Simulation summary

Calculations on Al4YCsCTe6 (space group F-43m) with r2SCAN+rVV10 yield a density of 4.75 g/cm³ and a cohesive energy of 4.01 eV/atom.

Calculations on BeSiB2As4 (space group I-4) with hybrid DFT (HSE06) yield a theoretical least direct gap of 1.59 eV, a theoretical band gap with spin-orbit coupling of 1.34 eV, a density of 4.64 g/cm³ and an energy above competing phases of 74 meV/atom.

With DFT (LDA), we obtain for Th2GaN2 (space group P4/nmm) a net magnetic moment of 0.00 μB per atom.

Calculations on Nd7ThRu8O24 (space group Pm) with DFT (r2SCAN) yield a formation energy of -2.39 eV per atom.